Relaxed structures from a DFT study of an O vacancy near the interface of amorphous SiO2 on β-Ga2O3(-201)

They can include metastable forms and reference structures, such as a clean host or a free molecule. Learned potentials proposed many of the starting structures, and made any amorphous part.

A reaction's end (Ga60HO155Si33, charge +1), relaxed in r2SCAN:
249
Lattice="10.5862 0 0 0.3246 10.5813 0 0 0 27.0751" pbc="T T T"
Ga 4.102 6.817 0.291
Ga 7.991 0.589 0.363
Ga 10.255 2.894 0.644
Ga 1.757 4.757 0.696
O 9.775 1.111 0.844
O 3.507 5.16 0.863
O 5.817 7.166 0.906
O 8.046 9.392 0.895
O 1.412 3.03 1.144
O 8.981 6.561 1.076
O 2.073 0.341 1.217
Ga 6.373 8.833 1.31
O 10.775 8.893 1.268
O 6.94 1.632 1.412
O 3.031 7.991 1.374
O 4.109 2.376 1.484
O 6.289 4.474 1.472
O 5.132 10.106 1.517
O 9.062 3.864 1.582
O 0.83 5.965 1.708
Ga 4.551 4.083 2.223
Ga 0.139 0.077 2.278
Ga 5.314 1.205 2.334
Ga 7.436 3.228 2.304
Ga 6.573 6.104 2.341
Ga 9.031 8.442 2.259
Ga 2.468 2.085 2.412
Ga 1.475 7.546 2.422
Ga 3.517 9.605 2.401
Ga 9.684 5.456 2.551
O 7.191 7.992 2.979
O 0.782 1.509 3.332
O 1.702 9.31 3.33
O 9.518 10.039 3.268
O 2.974 3.667 3.418
O 5.071 5.671 3.402
O 10.033 7.28 3.427
O 3.478 0.732 3.464
O 5.779 2.861 3.459
O 7.947 5.312 3.465
O 6.349 0.097 3.651
O 8.518 2.271 3.67
O 4.52 8.542 3.68
O 10.695 4.373 3.757
O 2.298 6.539 3.803
Ga 8.025 0.591 4.169
Ga 10.217 2.668 4.209
Ga 1.827 4.814 4.221
Ga 4.029 6.873 4.252
Ga 6.185 9.035 4.255
Ga 1.515 9.42 5.215
Ga 3.392 0.915 5.301
Ga 5.583 3.058 5.259
Ga 7.764 5.205 5.301
Ga 9.909 7.314 5.282
O 5.065 1.398 5.896
O 7.259 3.543 5.893
O 9.442 5.65 5.928
O 0.996 7.774 5.871
O 3.181 9.828 5.873
O 0.026 0.025 6.026
O 6.568 6.401 6.028
O 8.699 8.496 6.006
O 7.867 0.7 6.058
O 2.227 2.114 6.085
O 10.067 2.796 6.088
O 4.424 4.235 6.071
O 1.65 4.904 6.095
O 3.829 7.024 6.101
O 5.992 9.15 6.087
Ga 2.055 6.66 7.045
Ga 9.362 10.028 7.04
Ga 6.075 0.337 7.117
Ga 0.665 1.543 7.095
Ga 8.283 2.438 7.083
Ga 2.872 3.641 7.075
Ga 10.487 4.529 7.112
Ga 5.044 5.773 7.07
Ga 7.174 7.909 7.104
Ga 4.208 8.781 7.115
O 9.467 1.206 8.118
O 3.254 5.397 8.06
O 5.413 7.53 8.097
O 2.665 8.154 8.149
O 7.586 9.657 8.09
O 4.834 10.333 8.134
O 6.756 1.849 8.186
O 1.075 3.302 8.159
O 8.928 3.932 8.192
O 0.542 6.064 8.172
O 1.665 0.471 8.345
O 6.053 4.719 8.347
O 8.206 6.8 8.32
O 10.374 8.939 8.261
O 3.876 2.615 8.383
Ga 9.904 7.261 8.812
Ga 1.482 9.368 8.849
Ga 5.57 3.038 8.946
Ga 7.744 5.123 8.919
Ga 3.349 0.935 8.956
Ga 3.089 5.485 9.855
Ga 5.199 7.671 9.946
Ga 7.387 9.806 9.948
Ga 9.296 1.333 9.969
Ga 0.88 3.43 10.023
O 6.921 8.085 10.419
O 9.108 10.235 10.427
O 4.729 5.973 10.5
O 0.375 1.769 10.589
O 2.557 3.9 10.618
O 9.759 7.303 10.682
O 4.132 8.922 10.708
O 1.265 9.329 10.692
O 3.128 1.154 10.779
O 5.566 3.193 10.812
O 7.593 5.167 10.812
O 5.958 0.341 10.863
O 10.255 4.557 10.91
O 2.084 6.592 11.018
O 8.277 2.275 11.35
Ga 7.902 7.033 11.608
Ga 10.169 9.177 11.637
Ga 0.286 6.178 11.739
Ga 5.745 4.874 11.766
Ga 2.631 8.46 11.785
Ga 1.439 0.763 11.922
Ga 6.406 1.824 12.01
Ga 3.546 2.76 11.952
Ga 8.735 4.091 12.024
Ga 4.635 10.464 11.953
O 8.584 8.635 12.477
O 10.348 0.174 12.648
O 6.294 6.459 12.613
Ga 2.908 5.732 12.69
O 2.89 10.074 12.705
O 4.736 1.581 12.808
O 4.138 4.416 12.757
O 1.916 2.341 12.905
O 0.633 7.869 12.863
O 1.213 5.181 13.046
O 8.9 5.934 12.96
Ga 9.107 1.388 13.097
O 3.568 7.359 13.072
O 6.824 3.699 13.229
O 5.628 9.383 13.223
O 7.437 0.737 13.418
O 9.669 3.106 13.437
Ga 7.417 9.51 13.553
Ga 5.328 7.63 13.654
Ga 0.858 3.526 13.802
Si 8.34 6.573 14.445
O 7.286 7.838 14.528
Si 0.529 7.872 14.513
Si 6.733 3.924 14.902
O 9.715 7.216 15.05
O 0.801 9.395 14.973
O 1.667 6.897 15.104
O 7.626 5.293 15.186
O 9.32 0.607 15.52
O 1.039 4.143 15.497
O 4.799 7.264 15.467
O 7.45 2.611 15.584
H 4.084 6.521 15.55
O 3.364 5.329 15.902
Si 1.691 5.526 15.977
Si 0.531 10.57 16.048
O 1.261 1.238 16.168
O 3.428 2.864 16.316
Si 4.456 4.123 16.342
Si 8.104 1.357 16.369
O 6.947 0.335 16.87
Si 4.898 8.076 16.895
O 3.923 9.368 16.88
O 6.431 8.504 17.136
Si 2.243 2.122 17.165
O 0.998 5.929 17.362
O 0.532 9.78 17.446
O 8.943 1.821 17.652
O 4.846 4.531 17.897
O 4.331 7.088 18.035
Si 6.822 9.822 18.008
O 3.138 1.155 18.085
O 1.427 3.038 18.24
O 8.142 4.222 18.214
Si 3.856 10.215 18.288
Si 5.029 5.865 18.845
Si 0.295 6.319 18.759
O 9.258 6.468 18.782
O 5.419 10.175 18.801
Si 8.528 2.793 18.859
O 6.599 6.251 18.911
Si 1.033 9.326 18.922
O 8.047 9.527 19.02
O 2.616 9.608 19.148
Si 8.006 5.523 19.175
O 0.865 7.751 19.194
O 7.182 2.214 19.562
Si 0.76 3.499 19.666
O 9.844 2.891 19.785
O 0.7 5.117 19.752
O 10.578 10.136 19.87
O 4.387 5.808 20.324
Si 9.039 9.792 20.292
O 7.983 4.977 20.695
O 1.55 3.038 20.978
O 8.105 0.425 21.137
Si 6.989 1.571 21.051
O 5.507 0.948 21.237
O 9.153 8.534 21.303
O 3.357 10.301 21.733
Si 4.448 5.563 21.953
O 7.396 2.726 22.097
Si 7.364 4.343 22.063
Si 4.195 0.815 22.183
O 5.797 4.707 22.199
O 3.584 2.284 22.303
Si 2.376 3.332 22.337
O 3.077 4.788 22.348
O 0.93 8.789 22.537
Si 9.871 8.644 22.766
Si 2.205 9.785 22.823
O 4.555 6.871 22.912
O 8.323 4.897 23.225
O 1.218 0.583 23.309
O 9.31 9.992 23.49
O 9.368 7.334 23.578
O 4.688 0.428 23.67
O 1.43 3.11 23.665
O 3.109 9.19 24.02
Si 8.303 6.228 24.145
O 6.764 6.649 24.222
Si 0.92 1.737 24.376
Si 5.242 7.15 24.395
O 9.929 1.598 24.728
Si 4.446 9.881 24.662
O 5.529 8.716 24.764
Si 9.006 0.236 24.88
O 7.681 0.714 25.643
O 8.715 5.84 25.641
O 4.3 6.588 25.57
O 1.666 1.468 25.81
O 9.926 9.692 25.912
O 4.087 10.525 26.106
O 0.267 7.229 26.327
O 1.812 9.403 26.315
Si 2.262 0.203 26.653
O 10.708 4.635 26.717
Si 0.39 8.789 26.689
Si 9.803 6.055 26.786

A reaction's end (Ga60HO155Si33, charge +1), relaxed in r2SCAN:
249
Lattice="10.5862 0 0 0.3246 10.5813 0 0 0 27.0751" pbc="T T T"
Ga 4.101 6.841 0.284
Ga 7.995 0.613 0.372
Ga 10.262 2.904 0.656
Ga 1.76 4.772 0.702
O 9.787 1.117 0.841
O 3.512 5.179 0.847
O 5.82 7.19 0.894
O 8.046 9.414 0.898
O 1.427 3.035 1.129
O 8.967 6.549 1.053
O 2.08 0.337 1.22
Ga 6.372 8.854 1.321
O 10.764 8.897 1.27
O 6.944 1.655 1.42
O 3.036 8.011 1.375
O 4.116 2.395 1.488
O 6.291 4.492 1.468
O 5.137 10.129 1.537
O 9.069 3.872 1.591
O 0.831 5.986 1.703
Ga 4.554 4.106 2.223
Ga 0.148 0.091 2.285
Ga 5.318 1.229 2.349
Ga 7.439 3.254 2.316
Ga 6.576 6.123 2.332
Ga 9.029 8.474 2.275
Ga 2.475 2.108 2.417
Ga 1.483 7.56 2.425
Ga 3.523 9.622 2.417
Ga 9.686 5.477 2.547
O 7.192 8.013 2.978
O 0.785 1.534 3.326
O 1.704 9.327 3.333
O 9.522 10.065 3.274
O 2.975 3.695 3.413
O 5.074 5.695 3.396
O 10.026 7.298 3.425
O 3.482 0.759 3.471
O 5.78 2.889 3.468
O 7.945 5.327 3.46
O 6.358 0.118 3.656
O 8.523 2.293 3.676
O 4.526 8.557 3.688
O 10.705 4.397 3.754
O 2.308 6.557 3.804
Ga 8.03 0.616 4.181
Ga 10.223 2.695 4.21
Ga 1.835 4.836 4.24
Ga 4.037 6.888 4.269
Ga 6.187 9.058 4.264
Ga 1.525 9.438 5.224
Ga 3.4 0.953 5.31
Ga 5.581 3.095 5.272
Ga 7.758 5.238 5.299
Ga 9.917 7.335 5.289
O 5.076 1.429 5.899
O 7.263 3.573 5.894
O 9.441 5.67 5.918
O 1.005 7.794 5.873
O 3.193 9.861 5.866
O 0.036 0.05 6.026
O 6.566 6.43 6.034
O 8.708 8.525 6.01
O 7.873 0.73 6.066
O 2.241 2.156 6.091
O 10.076 2.827 6.088
O 4.424 4.271 6.088
O 1.66 4.933 6.108
O 3.833 7.049 6.114
O 6.001 9.183 6.092
Ga 9.372 10.053 7.045
Ga 6.083 0.374 7.129
Ga 0.682 1.573 7.087
Ga 8.286 2.473 7.082
Ga 2.879 3.684 7.114
Ga 10.492 4.561 7.113
Ga 5.037 5.807 7.101
Ga 2.062 6.687 7.081
Ga 7.181 7.94 7.109
Ga 4.215 8.818 7.116
O 9.479 1.235 8.101
O 3.256 5.433 8.114
O 5.428 7.57 8.097
O 2.667 8.214 8.13
O 7.594 9.695 8.102
O 4.844 10.367 8.139
O 6.766 1.887 8.205
O 1.087 3.331 8.164
O 8.938 3.956 8.203
O 0.522 6.095 8.152
O 1.672 0.511 8.348
O 8.214 6.836 8.324
O 10.377 8.975 8.282
O 3.893 2.636 8.395
O 6.066 4.744 8.35
Ga 9.913 7.292 8.836
Ga 7.753 5.159 8.916
Ga 1.489 9.407 8.862
Ga 3.357 0.961 8.972
Ga 5.575 3.076 8.973
Ga 9.302 1.382 9.933
Ga 3.085 5.569 9.948
Ga 5.233 7.728 9.942
Ga 0.931 3.45 10.025
Ga 7.391 9.862 9.962
O 6.949 8.134 10.438
O 9.106 10.302 10.449
O 4.768 6.031 10.473
O 0.357 1.819 10.613
O 2.596 3.931 10.627
O 9.772 7.328 10.704
O 4.156 8.974 10.687
O 1.276 9.457 10.709
O 3.12 1.183 10.793
O 5.565 3.268 10.845
O 7.617 5.209 10.813
O 2.002 6.816 10.763
O 5.968 0.403 10.888
O 10.335 4.612 10.927
O 8.267 2.333 11.321
Ga 7.94 7.072 11.624
Ga 10.183 9.206 11.624
Ga 0.478 6.221 11.673
Ga 2.665 8.42 11.732
Ga 5.687 4.978 11.752
Ga 1.45 0.73 11.901
Ga 6.37 1.896 12.037
Ga 3.515 2.829 11.99
Ga 8.788 4.174 11.974
Ga 4.627 10.494 11.966
O 8.611 8.687 12.486
O 6.324 6.493 12.65
O 10.348 0.198 12.674
O 2.899 10.04 12.701
O 4.705 1.621 12.825
O 0.629 7.855 12.848
Ga 9.091 1.443 12.936
O 1.899 2.335 12.919
O 4.185 4.448 12.852
O 1.372 5.184 13.008
O 8.871 5.94 12.998
O 3.606 7.339 13.005
O 5.659 9.425 13.208
O 6.811 3.633 13.297
O 9.635 3.149 13.39
O 7.454 0.821 13.492
Ga 3.055 5.722 13.531
Ga 7.441 9.569 13.549
Ga 0.819 3.557 13.728
Ga 5.338 7.683 13.701
Si 8.316 6.601 14.449
Si 0.496 7.848 14.48
O 7.347 7.911 14.544
Si 6.613 4.024 14.859
O 0.794 9.358 14.95
O 1.643 6.853 15.061
O 9.723 7.168 15.082
O 7.547 5.331 15.218
O 4.854 7.211 15.393
O 0.808 4.16 15.463
O 9.292 0.513 15.594
O 3.22 5.154 15.556
O 7.582 2.789 15.88
Si 1.583 5.473 15.936
Si 0.529 10.49 16.058
O 1.224 1.175 16.198
Si 4.343 4.095 16.224
O 3.374 2.791 16.304
Si 8.121 1.216 16.463
H 7.91 3.418 16.605
Si 4.883 8.005 16.754
O 3.941 9.346 16.828
O 6.859 0.319 16.87
Si 2.222 2.038 17.186
O 6.411 8.449 17.154
O 1.087 5.903 17.384
O 0.534 9.659 17.431
O 8.922 1.65 17.777
O 4.683 4.555 17.759
O 4.298 7.1 17.983
Si 6.77 9.755 18.016
O 3.104 1.074 18.111
O 8.167 4.061 18.123
O 1.396 2.976 18.24
Si 3.844 10.123 18.261
Si 4.962 5.853 18.746
Si 0.281 6.255 18.742
O 9.238 6.344 18.65
O 6.568 6.093 18.763
O 5.391 10.127 18.824
Si 8.519 2.683 18.943
Si 1.027 9.245 18.918
O 8.033 9.525 19.007
Si 7.982 5.415 19.059
O 2.613 9.493 19.124
O 0.788 7.685 19.234
O 7.124 2.212 19.611
Si 0.752 3.44 19.674
O 0.656 5.054 19.741
O 9.836 2.829 19.835
O 10.585 10.099 19.842
O 4.378 5.787 20.252
Si 9.043 9.78 20.271
O 7.979 4.859 20.574
O 1.545 2.998 20.981
O 8.163 0.449 21.103
Si 6.986 1.534 21.101
O 5.547 0.841 21.304
O 9.129 8.54 21.304
O 3.359 10.26 21.729
Si 4.452 5.553 21.886
Si 7.372 4.327 22.003
O 7.392 2.71 22.125
O 5.812 4.707 22.109
Si 4.186 0.778 22.19
O 3.626 2.273 22.206
Si 2.408 3.304 22.316
O 3.091 4.767 22.293
O 0.908 8.784 22.528
Si 9.849 8.665 22.77
Si 2.197 9.759 22.821
O 4.556 6.844 22.865
O 8.344 4.947 23.116
O 1.231 0.572 23.291
O 9.308 10.027 23.483
O 9.331 7.368 23.586
O 4.595 0.467 23.717
O 1.498 3.083 23.663
O 3.088 9.152 24.02
Si 8.294 6.221 24.12
O 6.741 6.584 24.221
Si 0.97 1.717 24.38
Si 5.234 7.137 24.354
O 5.553 8.714 24.643
O 9.979 1.597 24.744
Si 4.428 9.844 24.66
Si 9.023 0.256 24.888
O 7.705 0.758 25.647
O 8.729 5.793 25.597
O 4.285 6.639 25.551
O 1.741 1.434 25.792
O 9.909 9.686 25.904
O 4.1 10.413 26.139
O 0.24 7.229 26.313
O 1.789 9.393 26.315
Si 2.279 0.164 26.666
O 10.711 4.634 26.718
Si 0.367 8.783 26.693
Si 9.789 6.042 26.769

A reaction's end (Ga60HO155Si33, charge +1), relaxed in r2SCAN:
249
Lattice="10.5862 0 0 0.3246 10.5813 0 0 0 27.0751" pbc="T T T"
Ga 4.102 6.84 0.287
Ga 7.995 0.606 0.378
Ga 10.262 2.902 0.653
Ga 1.76 4.772 0.697
O 9.785 1.116 0.845
O 3.513 5.176 0.847
O 5.821 7.183 0.901
O 8.051 9.405 0.9
O 1.425 3.037 1.129
O 8.973 6.554 1.067
O 2.085 0.341 1.216
Ga 6.377 8.847 1.32
O 10.769 8.899 1.27
O 6.947 1.649 1.427
O 3.038 8.006 1.381
O 4.119 2.391 1.489
O 6.295 4.487 1.474
O 5.139 10.122 1.53
O 9.072 3.869 1.597
O 0.836 5.979 1.71
Ga 4.556 4.101 2.225
Ga 0.149 0.086 2.285
Ga 5.319 1.222 2.349
Ga 7.441 3.247 2.321
Ga 6.579 6.118 2.339
Ga 9.035 8.461 2.272
Ga 2.476 2.102 2.413
Ga 1.486 7.553 2.431
Ga 3.525 9.617 2.413
Ga 9.692 5.469 2.553
O 7.196 8.005 2.981
O 0.789 1.527 3.327
O 1.708 9.32 3.335
O 9.524 10.056 3.274
O 2.978 3.687 3.415
O 5.077 5.688 3.403
O 10.035 7.291 3.431
O 3.486 0.751 3.469
O 5.784 2.881 3.472
O 7.951 5.32 3.466
O 6.359 0.11 3.659
O 8.527 2.286 3.682
O 4.528 8.551 3.69
O 10.709 4.39 3.764
O 2.31 6.55 3.812
Ga 8.032 0.607 4.179
Ga 10.227 2.686 4.213
Ga 1.841 4.827 4.245
Ga 4.04 6.882 4.273
Ga 6.19 9.049 4.264
Ga 1.536 9.421 5.227
Ga 3.407 0.938 5.309
Ga 5.59 3.081 5.275
Ga 7.768 5.221 5.304
Ga 9.929 7.319 5.293
O 5.083 1.414 5.901
O 7.271 3.557 5.901
O 9.449 5.656 5.927
O 1.014 7.779 5.883
O 3.202 9.846 5.869
O 0.046 0.033 6.031
O 6.577 6.412 6.043
O 8.719 8.506 6.015
O 7.881 0.714 6.068
O 2.25 2.141 6.095
O 10.084 2.81 6.095
O 4.434 4.255 6.097
O 1.672 4.919 6.116
O 3.843 7.034 6.121
O 6.009 9.164 6.095
Ga 9.382 10.036 7.042
Ga 6.089 0.359 7.127
Ga 0.692 1.556 7.089
Ga 8.295 2.455 7.088
Ga 2.89 3.668 7.118
Ga 10.501 4.545 7.118
Ga 5.046 5.791 7.106
Ga 2.074 6.67 7.091
Ga 7.191 7.921 7.109
Ga 4.224 8.802 7.122
O 9.486 1.213 8.108
O 3.271 5.416 8.128
O 5.438 7.55 8.109
O 2.676 8.2 8.133
O 7.603 9.674 8.096
O 4.852 10.351 8.138
O 6.773 1.869 8.205
O 1.097 3.313 8.168
O 8.947 3.94 8.208
O 0.531 6.078 8.158
O 8.222 6.823 8.338
O 10.381 8.961 8.292
O 1.682 0.497 8.353
O 3.902 2.62 8.403
O 6.078 4.73 8.358
Ga 9.924 7.275 8.84
Ga 7.763 5.143 8.922
Ga 1.497 9.392 8.861
Ga 3.369 0.943 8.977
Ga 5.586 3.063 8.976
Ga 9.315 1.346 9.941
Ga 7.393 9.831 9.946
Ga 0.946 3.422 10.027
Ga 3.122 5.533 9.967
Ga 5.245 7.686 9.957
O 4.801 5.99 10.514
O 6.958 8.113 10.455
O 9.099 10.271 10.469
O 0.368 1.794 10.618
O 2.609 3.901 10.639
O 9.789 7.302 10.714
O 4.166 8.939 10.691
O 1.283 9.433 10.708
O 5.944 0.37 10.835
O 3.124 1.158 10.8
O 5.587 3.246 10.847
O 7.644 5.196 10.825
O 2.023 6.788 10.756
O 10.353 4.587 10.93
O 8.278 2.313 11.312
Ga 7.95 7.037 11.617
Ga 10.192 9.179 11.629
Ga 0.506 6.194 11.666
Ga 2.668 8.394 11.728
Ga 5.714 4.931 11.827
Ga 1.459 0.707 11.908
Ga 6.386 1.837 11.971
Ga 3.522 2.802 12.005
Ga 8.804 4.133 11.961
Ga 4.632 10.464 11.959
O 8.642 8.62 12.528
O 10.358 0.172 12.672
O 6.354 6.479 12.687
O 2.911 10.014 12.702
O 4.735 1.596 12.812
O 0.668 7.85 12.849
O 1.905 2.312 12.934
O 4.175 4.417 12.876
Ga 9.104 1.414 12.962
O 1.375 5.17 13.016
O 8.888 5.907 13.022
O 3.61 7.308 12.998
O 5.672 9.391 13.204
O 6.802 3.721 13.278
O 7.448 0.767 13.378
O 9.643 3.126 13.389
Ga 7.449 9.532 13.545
Ga 3.057 5.699 13.556
Ga 0.826 3.541 13.742
Ga 5.322 7.659 13.699
Si 8.402 6.649 14.417
Si 0.56 7.874 14.483
O 7.377 7.881 14.592
Si 6.595 3.777 14.89
O 0.821 9.381 14.961
O 1.691 6.862 15.061
O 9.784 7.179 15.088
O 7.7 5.243 15.312
O 4.861 7.2 15.394
O 0.805 4.184 15.464
O 9.26 0.512 15.553
O 7.383 2.556 15.619
O 3.227 5.152 15.586
Si 1.588 5.488 15.951
Si 0.487 10.52 16.057
O 1.192 1.2 16.208
H 8.022 5.12 16.232
O 3.363 2.795 16.318
Si 4.347 4.085 16.252
Si 8.047 1.266 16.375
Si 4.864 8.001 16.756
O 3.929 9.347 16.815
O 6.875 0.272 16.868
Si 2.202 2.048 17.197
O 6.392 8.423 17.163
O 1.026 5.945 17.367
O 0.491 9.687 17.431
O 8.872 1.777 17.649
O 4.71 4.568 17.774
O 4.251 7.096 17.973
Si 6.769 9.741 18.007
O 3.094 1.08 18.106
O 8.095 4.216 18.116
O 1.4 3.004 18.249
Si 3.838 10.129 18.249
Si 0.253 6.301 18.748
O 9.209 6.429 18.686
Si 8.459 2.785 18.82
Si 4.936 5.878 18.767
O 6.529 6.187 18.832
O 5.382 10.119 18.81
Si 1.006 9.281 18.915
O 8.022 9.501 19.009
Si 7.948 5.507 19.123
O 2.595 9.514 19.107
O 0.786 7.719 19.237
O 7.105 2.266 19.545
O 9.772 2.898 19.741
Si 0.701 3.474 19.659
O 0.637 5.092 19.729
O 10.566 10.13 19.846
O 4.332 5.796 20.263
Si 9.021 9.801 20.265
O 7.959 4.953 20.629
Si 6.958 1.583 21.03
O 1.451 3.031 20.994
O 8.11 0.471 21.071
O 5.503 0.916 21.242
O 9.116 8.563 21.302
O 3.332 10.286 21.708
Si 4.412 5.564 21.897
Si 7.338 4.353 22.022
O 7.37 2.736 22.078
O 5.772 4.719 22.127
Si 4.16 0.814 22.151
O 3.561 2.293 22.187
Si 2.347 3.327 22.31
O 3.044 4.785 22.297
O 0.894 8.8 22.527
Si 9.834 8.674 22.765
Si 2.178 9.785 22.807
O 4.526 6.858 22.873
O 8.304 4.933 23.163
O 1.204 0.594 23.283
O 9.287 10.03 23.482
O 9.32 7.367 23.574
O 4.597 0.488 23.67
O 1.459 3.103 23.673
O 3.076 9.19 24.006
Si 8.276 6.235 24.13
O 6.727 6.617 24.222
Si 0.937 1.73 24.378
Si 5.216 7.162 24.354
O 5.533 8.74 24.636
Si 4.421 9.883 24.633
O 9.948 1.606 24.743
Si 9.007 0.255 24.888
O 8.713 5.825 25.612
O 4.276 6.657 25.555
O 7.69 0.74 25.657
O 1.704 1.441 25.794
O 9.924 9.693 25.898
O 4.096 10.464 26.111
O 0.245 7.232 26.32
O 1.804 9.391 26.321
Si 2.275 0.178 26.657
O 10.704 4.64 26.72
Si 0.377 8.788 26.692
Si 9.787 6.052 26.774
